Relaxed structures from a DFT study of interstitial Zn at the Ga core of the 30° Shockley partial in GaP (F-43m)

They can include metastable forms and reference structures, such as a clean host or a free molecule. Learned potentials proposed many of the starting structures, and made any amorphous part.

The defect in the perfect supercell (Ga288P288Zn, charge +2), relaxed in r2SCAN:
577
Lattice="20.0321 -18.8864 0 20.0321 18.8864 0 0 0 15.4207" pbc="T T T"
P 20.032 -16.524 0
Ga 22.258 -15.741 0
P 15.581 -13.376 0
P 22.255 -13.379 0
Ga 17.806 -12.589 0
Ga 24.477 -12.598 0
P 11.13 -10.231 0
P 17.805 -10.229 0
P 24.472 -10.234 0
Ga 26.686 -9.45 0
Ga 13.355 -9.444 0
Ga 20.028 -9.442 0
Zn 31.164 -7.869 -0.001
P 13.354 -7.083 0
P 20.028 -7.082 0
P 26.67 -7.09 0
Ga 8.905 -6.298 0
Ga 15.578 -6.296 0
Ga 22.247 -6.291 0
Ga 28.835 -6.224 0
P 8.904 -3.937 0
P 15.579 -3.935 0
P 22.252 -3.932 0
P 28.93 -3.895 0
P 35.615 -3.914 0
Ga 11.13 -3.154 0
Ga 4.457 -3.15 0
Ga 17.803 -3.148 0
Ga 24.47 -3.138 0
Ga 31.161 -3.122 0
P 4.452 -0.789 0
P 11.129 -0.79 0
P 17.805 -0.787 0
P 24.48 -0.782 0
P 31.162 -0.773 0
P 37.841 -0.78 0
Ga 0.007 0.003 0
Ga 6.678 -0.008 0
Ga 13.355 -0.009 0
Ga 20.029 0.001 0
Ga 26.702 0.009 0.001
Ga 33.393 0.011 0
P 6.673 2.356 0
P 13.356 2.357 0
P 20.032 2.361 0
P 26.709 2.365 0
P 33.388 2.366 0
Ga 8.899 3.124 0
Ga 15.584 3.136 0
Ga 22.258 3.149 0
Ga 28.935 3.152 0.001
Ga 35.616 3.153 0
P 8.884 5.498 0
P 15.588 5.502 0
P 22.259 5.509 0
P 28.936 5.51 0
Ga 11.126 6.17 0
Ga 17.817 6.289 0
Ga 24.486 6.296 0
Ga 31.162 6.297 0
P 11.128 8.617 0.001
P 17.816 8.652 0
P 24.486 8.656 0
Ga 13.453 9.375 0.001
Ga 20.046 9.443 0
Ga 26.713 9.443 0
P 13.393 11.818 0
P 20.038 11.804 0
P 26.711 11.803 0
Ga 15.7 12.634 0
Ga 22.268 12.592 0
P 22.261 14.952 0
Ga 17.826 15.751 0
Ga 18.922 -15.736 1.928
P 18.919 -13.376 1.928
P 25.588 -13.385 1.929
Ga 14.468 -12.589 1.928
Ga 21.142 -12.591 1.928
P 14.467 -10.23 1.928
P 21.141 -10.23 1.928
P 27.786 -10.246 1.931
Ga 10.018 -9.444 1.928
Ga 16.691 -9.443 1.928
Ga 23.36 -9.442 1.93
P 10.017 -7.084 1.928
P 16.691 -7.082 1.928
P 23.359 -7.082 1.929
Ga 12.242 -6.298 1.928
Ga 18.914 -6.294 1.928
Ga 25.57 -6.281 1.935
P 5.566 -3.936 1.928
P 12.242 -3.937 1.928
P 18.916 -3.934 1.928
P 25.587 -3.927 1.929
P 32.277 -3.895 1.931
Ga 7.793 -3.153 1.928
Ga 14.466 -3.152 1.928
Ga 21.138 -3.144 1.928
Ga 27.8 -3.126 1.935
Ga 34.518 -3.127 1.939
P 1.115 -0.786 1.928
P 7.79 -0.79 1.928
P 14.467 -0.789 1.928
P 21.142 -0.785 1.928
P 27.82 -0.775 1.929
P 34.504 -0.776 1.929
Ga 3.342 -0.003 1.928
Ga 10.016 -0.01 1.928
Ga 16.692 -0.004 1.928
Ga 23.365 0.005 1.929
Ga 30.046 0.011 1.93
Ga 36.734 0.009 1.93
P 3.336 2.358 1.928
P 10.015 2.355 1.929
P 16.695 2.359 1.929
P 23.37 2.363 1.928
P 30.048 2.365 1.928
P 36.727 2.366 1.928
Ga 5.561 3.138 1.93
Ga 12.243 3.126 1.93
Ga 18.921 3.145 1.928
Ga 25.595 3.151 1.928
Ga 32.275 3.153 1.928
P 12.25 5.5 1.942
P 18.922 5.507 1.929
P 25.597 5.51 1.928
P 32.274 5.51 1.928
Ga 7.778 6.271 1.939
Ga 14.483 6.272 1.93
Ga 21.15 6.295 1.928
Ga 27.823 6.297 1.928
P 21.149 8.656 1.928
P 27.824 8.656 1.928
Ga 16.721 9.437 1.93
Ga 23.377 9.443 1.928
P 16.706 11.8 1.942
P 23.374 11.804 1.928
Ga 18.942 12.597 1.93
Ga 25.602 12.59 1.928
P 18.924 14.955 1.929
Ga 21.154 15.742 1.928
P 30.028 -7.067 1.959
Ga 32.321 -6.224 2.01
P 14.491 8.641 1.956
Ga 9.964 9.376 2.009
P 20.032 -16.524 3.856
Ga 22.258 -15.741 3.856
P 15.581 -13.376 3.855
P 22.255 -13.379 3.856
Ga 17.806 -12.589 3.856
Ga 24.477 -12.596 3.858
P 11.13 -10.23 3.855
P 17.805 -10.23 3.855
P 24.473 -10.233 3.857
Ga 13.355 -9.443 3.855
Ga 20.027 -9.442 3.856
Ga 26.69 -9.45 3.874
P 13.354 -7.083 3.855
P 20.027 -7.082 3.856
P 26.689 -7.087 3.856
Ga 8.905 -6.298 3.855
Ga 15.579 -6.296 3.855
Ga 22.246 -6.291 3.858
Ga 28.874 -6.251 3.95
P 8.904 -3.937 3.855
P 15.579 -3.935 3.855
P 22.253 -3.932 3.856
P 28.934 -3.913 3.855
P 35.619 -3.927 3.86
Ga 11.129 -3.153 3.855
Ga 4.457 -3.149 3.855
Ga 17.803 -3.148 3.856
Ga 24.472 -3.138 3.859
Ga 31.162 -3.125 3.873
P 4.452 -0.788 3.856
P 11.129 -0.79 3.856
P 17.805 -0.787 3.855
P 24.48 -0.782 3.856
P 31.161 -0.774 3.857
P 37.842 -0.783 3.856
Ga 0.006 0.003 3.856
Ga 6.678 -0.006 3.856
Ga 13.354 -0.008 3.856
Ga 20.029 0.001 3.856
Ga 26.702 0.01 3.858
Ga 33.39 0.009 3.858
P 6.675 2.357 3.856
P 13.357 2.357 3.858
P 20.032 2.362 3.856
P 26.709 2.366 3.855
P 33.388 2.365 3.855
Ga 8.9 3.134 3.858
Ga 15.583 3.139 3.857
Ga 22.257 3.149 3.855
Ga 28.934 3.153 3.856
Ga 35.615 3.152 3.856
P 8.899 5.5 3.861
P 15.586 5.503 3.861
P 22.259 5.509 3.856
P 28.936 5.511 3.855
Ga 11.123 6.272 3.868
Ga 17.813 6.291 3.857
Ga 24.486 6.296 3.855
Ga 31.162 6.297 3.856
P 11.143 8.641 3.883
P 17.815 8.654 3.861
P 24.486 8.656 3.855
Ga 13.365 9.437 3.87
Ga 20.044 9.443 3.857
Ga 26.712 9.443 3.855
P 13.375 11.797 3.884
P 20.038 11.804 3.858
P 26.711 11.803 3.855
Ga 15.602 12.607 3.868
Ga 22.267 12.593 3.856
P 22.261 14.952 3.856
Ga 17.819 15.747 3.858
Ga 18.921 -15.737 5.783
P 18.918 -13.377 5.783
P 25.593 -13.381 5.784
Ga 14.468 -12.589 5.783
Ga 21.142 -12.591 5.784
P 14.467 -10.23 5.783
P 21.14 -10.231 5.783
P 27.817 -10.236 5.787
Ga 30.035 -9.451 5.798
Ga 10.018 -9.444 5.783
Ga 16.691 -9.443 5.783
Ga 23.36 -9.443 5.786
P 10.017 -7.084 5.783
P 16.691 -7.082 5.783
P 23.363 -7.083 5.783
P 30.056 -7.087 5.794
Ga 12.242 -6.298 5.783
Ga 18.913 -6.294 5.783
Ga 25.578 -6.287 5.792
Ga 32.277 -6.278 5.797
P 5.566 -3.936 5.783
P 12.242 -3.937 5.783
P 18.916 -3.934 5.783
P 25.592 -3.93 5.783
P 32.278 -3.926 5.787
Ga 7.792 -3.152 5.783
Ga 14.466 -3.151 5.783
Ga 21.138 -3.144 5.783
Ga 27.809 -3.132 5.792
Ga 34.507 -3.135 5.787
P 1.115 -0.786 5.783
P 7.79 -0.79 5.783
P 14.467 -0.789 5.783
P 21.142 -0.785 5.783
P 27.821 -0.779 5.783
P 34.502 -0.781 5.784
Ga 3.341 -0.002 5.783
Ga 10.015 -0.008 5.784
Ga 16.692 -0.003 5.783
Ga 23.365 0.005 5.784
Ga 30.046 0.012 5.786
Ga 36.731 0.007 5.783
P 3.338 2.36 5.783
P 10.015 2.356 5.784
P 16.695 2.359 5.784
P 23.37 2.363 5.783
P 30.049 2.367 5.783
P 36.727 2.364 5.783
Ga 5.562 3.142 5.784
Ga 12.241 3.136 5.785
Ga 18.92 3.146 5.783
Ga 25.595 3.152 5.782
Ga 32.275 3.153 5.783
P 12.245 5.501 5.788
P 18.921 5.508 5.784
P 25.597 5.51 5.783
P 32.275 5.51 5.783
Ga 7.782 6.286 5.787
Ga 14.47 6.288 5.785
Ga 21.149 6.295 5.783
Ga 27.823 6.298 5.783
P 14.474 8.653 5.789
P 21.149 8.656 5.784
P 27.823 8.657 5.783
Ga 16.703 9.445 5.785
Ga 23.376 9.443 5.783
P 16.702 11.805 5.787
P 23.374 11.804 5.783
Ga 18.931 12.596 5.785
Ga 25.601 12.59 5.783
P 18.924 14.954 5.784
Ga 21.152 15.741 5.784
P 20.032 -16.525 7.71
Ga 22.258 -15.74 7.71
P 15.581 -13.376 7.71
P 22.256 -13.379 7.71
Ga 17.806 -12.589 7.71
Ga 24.478 -12.594 7.71
P 11.13 -10.23 7.71
P 17.804 -10.23 7.71
P 24.478 -10.232 7.71
Ga 13.355 -9.443 7.71
Ga 20.026 -9.442 7.71
Ga 26.696 -9.444 7.711
P 13.354 -7.083 7.71
P 20.028 -7.082 7.71
P 26.704 -7.083 7.711
Ga 8.905 -6.298 7.71
Ga 15.578 -6.296 7.71
Ga 22.248 -6.291 7.711
Ga 28.92 -6.284 7.711
P 8.904 -3.937 7.71
P 15.579 -3.935 7.71
P 22.254 -3.932 7.71
P 28.935 -3.929 7.711
P 35.617 -3.93 7.71
Ga 11.129 -3.153 7.711
Ga 4.456 -3.149 7.71
Ga 17.803 -3.148 7.711
Ga 24.474 -3.14 7.711
Ga 31.158 -3.133 7.711
P 4.452 -0.788 7.71
P 11.129 -0.79 7.71
P 17.805 -0.787 7.71
P 24.481 -0.783 7.71
P 31.162 -0.779 7.711
P 37.841 -0.784 7.71
Ga 0.004 0.003 7.71
Ga 6.678 -0.005 7.71
Ga 13.354 -0.007 7.711
Ga 20.029 0.002 7.711
Ga 26.703 0.008 7.71
Ga 33.389 0.009 7.71
P 6.676 2.358 7.71
P 13.356 2.356 7.71
P 20.032 2.362 7.71
P 26.709 2.365 7.71
P 33.388 2.365 7.71
Ga 8.9 3.139 7.71
Ga 15.581 3.142 7.711
Ga 22.257 3.149 7.71
Ga 28.935 3.154 7.71
Ga 35.614 3.152 7.71
P 8.901 5.503 7.71
P 15.583 5.506 7.711
P 22.259 5.509 7.71
P 28.936 5.511 7.71
Ga 11.124 6.286 7.71
Ga 17.81 6.294 7.711
Ga 24.485 6.296 7.71
Ga 31.162 6.297 7.71
P 11.132 8.651 7.71
P 17.811 8.656 7.71
P 24.486 8.656 7.71
Ga 13.355 9.444 7.71
Ga 20.039 9.444 7.71
Ga 26.712 9.443 7.71
P 13.361 11.805 7.71
P 20.038 11.805 7.71
P 26.711 11.803 7.71
Ga 15.59 12.6 7.71
Ga 22.266 12.592 7.71
P 22.261 14.952 7.71
Ga 17.814 15.746 7.71
Ga 18.921 -15.737 9.638
P 18.918 -13.377 9.638
P 25.593 -13.381 9.637
Ga 14.468 -12.589 9.638
Ga 21.142 -12.591 9.637
P 14.467 -10.23 9.638
P 21.14 -10.231 9.637
P 27.817 -10.236 9.634
Ga 30.035 -9.451 9.623
Ga 10.018 -9.444 9.638
Ga 16.691 -9.442 9.638
Ga 23.36 -9.443 9.635
P 10.017 -7.084 9.638
P 16.691 -7.082 9.638
P 23.363 -7.083 9.638
P 30.057 -7.087 9.627
Ga 12.242 -6.298 9.638
Ga 18.913 -6.294 9.637
Ga 25.578 -6.287 9.629
Ga 32.277 -6.278 9.622
P 5.566 -3.936 9.638
P 12.242 -3.936 9.638
P 18.916 -3.934 9.638
P 25.591 -3.93 9.638
P 32.278 -3.926 9.634
Ga 7.792 -3.152 9.638
Ga 14.466 -3.151 9.638
Ga 21.138 -3.144 9.638
Ga 27.809 -3.132 9.629
Ga 34.507 -3.135 9.633
P 1.115 -0.786 9.638
P 7.79 -0.79 9.638
P 14.467 -0.789 9.638
P 21.142 -0.785 9.638
P 27.821 -0.778 9.638
P 34.503 -0.781 9.637
Ga 3.341 -0.002 9.638
Ga 10.016 -0.008 9.637
Ga 16.692 -0.003 9.638
Ga 23.365 0.005 9.637
Ga 30.046 0.011 9.635
Ga 36.731 0.006 9.637
P 3.338 2.36 9.638
P 10.015 2.356 9.637
P 16.695 2.359 9.637
P 23.37 2.363 9.638
P 30.048 2.367 9.638
P 36.727 2.364 9.638
Ga 5.562 3.142 9.637
Ga 12.241 3.136 9.636
Ga 18.92 3.146 9.638
Ga 25.595 3.152 9.637
Ga 32.275 3.153 9.637
P 12.245 5.501 9.633
P 18.921 5.508 9.637
P 25.597 5.51 9.638
P 32.275 5.511 9.638
Ga 7.782 6.286 9.633
Ga 14.47 6.288 9.636
Ga 21.149 6.295 9.638
Ga 27.823 6.298 9.638
P 14.474 8.653 9.632
P 21.149 8.656 9.637
P 27.824 8.656 9.638
Ga 16.703 9.445 9.636
Ga 23.377 9.443 9.638
P 16.703 11.805 9.633
P 23.374 11.804 9.638
Ga 18.931 12.596 9.635
Ga 25.601 12.59 9.638
P 18.924 14.954 9.637
Ga 21.152 15.741 9.637
Ga 26.689 -9.45 11.547
Ga 28.874 -6.251 11.471
Ga 31.162 -3.125 11.549
P 11.143 8.641 11.537
P 13.376 11.797 11.536
P 20.032 -16.524 11.565
Ga 22.257 -15.741 11.565
P 15.581 -13.376 11.566
P 22.255 -13.379 11.565
Ga 17.806 -12.589 11.565
Ga 24.477 -12.596 11.562
P 11.13 -10.23 11.566
P 17.805 -10.23 11.566
P 24.473 -10.233 11.563
Ga 13.355 -9.443 11.566
Ga 20.027 -9.442 11.565
P 13.354 -7.083 11.566
P 20.027 -7.082 11.565
P 26.689 -7.087 11.566
Ga 8.905 -6.298 11.566
Ga 15.579 -6.296 11.566
Ga 22.246 -6.291 11.563
P 8.904 -3.937 11.566
P 15.579 -3.935 11.566
P 22.253 -3.932 11.565
P 28.934 -3.913 11.566
P 35.619 -3.927 11.56
Ga 11.129 -3.153 11.566
Ga 4.456 -3.149 11.565
Ga 17.803 -3.148 11.566
Ga 24.471 -3.139 11.562
P 4.452 -0.789 11.565
P 11.129 -0.79 11.565
P 17.805 -0.787 11.566
P 24.48 -0.782 11.565
P 31.161 -0.775 11.564
P 37.842 -0.783 11.565
Ga 0.006 0.003 11.565
Ga 6.678 -0.006 11.565
Ga 13.354 -0.008 11.565
Ga 20.029 0.001 11.566
Ga 26.702 0.01 11.563
Ga 33.391 0.009 11.562
P 6.675 2.357 11.565
P 13.357 2.357 11.563
P 20.032 2.362 11.565
P 26.709 2.366 11.565
P 33.388 2.365 11.565
Ga 8.9 3.134 11.563
Ga 15.583 3.139 11.564
Ga 22.257 3.149 11.565
Ga 28.934 3.153 11.565
Ga 35.615 3.152 11.565
P 8.899 5.5 11.56
P 15.585 5.503 11.56
P 22.259 5.509 11.565
P 28.936 5.511 11.565
Ga 11.123 6.272 11.553
Ga 17.813 6.291 11.565
Ga 24.486 6.296 11.565
Ga 31.162 6.297 11.566
P 17.815 8.654 11.56
P 24.486 8.656 11.565
Ga 13.365 9.437 11.551
Ga 20.044 9.443 11.564
Ga 26.713 9.443 11.566
P 20.038 11.804 11.562
P 26.711 11.803 11.566
Ga 15.603 12.607 11.553
Ga 22.267 12.593 11.565
P 22.261 14.952 11.565
Ga 17.819 15.747 11.563
Ga 32.322 -6.225 13.41
Ga 9.964 9.374 13.413
Ga 18.922 -15.736 13.493
P 18.919 -13.376 13.493
P 25.588 -13.385 13.492
Ga 14.468 -12.589 13.493
Ga 21.143 -12.591 13.493
P 14.467 -10.23 13.493
P 21.141 -10.23 13.493
P 27.785 -10.246 13.489
Ga 10.018 -9.444 13.493
Ga 16.692 -9.443 13.493
Ga 23.36 -9.443 13.491
P 10.017 -7.084 13.493
P 16.692 -7.082 13.493
P 23.359 -7.082 13.492
P 30.028 -7.069 13.461
Ga 12.242 -6.298 13.493
Ga 18.914 -6.294 13.493
Ga 25.569 -6.281 13.486
P 5.566 -3.936 13.493
P 12.242 -3.937 13.493
P 18.916 -3.934 13.493
P 25.587 -3.927 13.493
P 32.277 -3.896 13.49
Ga 7.793 -3.153 13.493
Ga 14.466 -3.151 13.493
Ga 21.138 -3.144 13.493
Ga 27.8 -3.127 13.486
Ga 34.518 -3.127 13.482
P 1.115 -0.786 13.493
P 7.79 -0.79 13.493
P 14.467 -0.789 13.493
P 21.143 -0.785 13.493
P 27.819 -0.776 13.492
P 34.504 -0.775 13.492
Ga 3.342 -0.003 13.493
Ga 10.016 -0.01 13.493
Ga 16.693 -0.004 13.493
Ga 23.366 0.005 13.492
Ga 30.045 0.011 13.491
Ga 36.734 0.009 13.491
P 3.336 2.358 13.493
P 10.015 2.355 13.492
P 16.695 2.359 13.492
P 23.37 2.363 13.493
P 30.048 2.366 13.493
P 36.727 2.366 13.493
Ga 5.561 3.138 13.491
Ga 12.243 3.126 13.491
Ga 18.921 3.145 13.493
Ga 25.595 3.152 13.493
Ga 32.275 3.152 13.492
P 12.25 5.5 13.479
P 18.922 5.507 13.492
P 25.597 5.51 13.493
P 32.275 5.51 13.493
Ga 7.778 6.271 13.482
Ga 14.483 6.272 13.491
Ga 21.15 6.295 13.493
Ga 27.823 6.297 13.493
P 14.49 8.641 13.466
P 21.149 8.656 13.492
P 27.824 8.656 13.493
Ga 16.721 9.436 13.491
Ga 23.377 9.443 13.493
P 16.706 11.799 13.479
P 23.374 11.804 13.493
Ga 18.942 12.598 13.491
Ga 25.602 12.59 13.493
P 18.924 14.955 13.492
Ga 21.154 15.742 13.493
